Calculated properties

crystal & space group & system & method & result \\
\hline
Y3PdNiCuSi3 & P-6, #174 & -1.2% biaxial strain in the (0001) plane & LDA & density of states within about 0.2 eV of the Fermi energy 0.336 states/eV per atom \\
HfTiNbSn & P4mm & - & N12 & density of states within about 0.2 eV of the Fermi energy 0.730 states/eV per atom; mean Fermi speed 3.604 10⁵ m/s \\
LaPb & Pm-3m, #221 & - & r2SCAN+rVV10 & density of states within about 0.2 eV of the Fermi energy 1.327 states/eV per atom; mean Fermi speed 4.099 10⁵ m/s \\
Ba4Pt & Pm-3m, #221 & +1.5% biaxial strain in the (001) plane, other dimensions held & r2SCAN+rVV10 & density of states within about 0.2 eV of the Fermi energy 0.750 states/eV per atom; strain energy per atom 3.101 meV per atom; mean in-plane stress σ_∥ (positive = tensile) 0.624 GPa \\
TaNi2B4 & Immm, #71 & - & SOGGA & density of states within about 0.2 eV of the Fermi energy 0.386 states/eV per atom \\
Cu5AgP & P4/mmm, #123 & +2.25% shear strain between [110] and [001] & PBEsol & density of states within about 0.2 eV of the Fermi energy 0.339 states/eV per atom; strain energy per atom 0.819 meV per atom; tangential stress 0.995 GPa \\
KSnTa2O6 & Fm-3m, #225 & - & PBEsol & density of states within about 0.2 eV of the Fermi energy 0.269 states/eV per atom; Hill-averaged shear modulus G_H 82.42 GPa; modulus of elasticity (Hill average) 218.2 GPa; second-order elastic constant C11 420.0 GPa; second-order elastic constant C12 99.60 GPa; second-order elastic constant C44 51.03 GPa \\
NbWRu2Rh2 & Imm2, #44 & - & TM & density of states within about 0.2 eV of the Fermi energy 1.302 states/eV per atom \\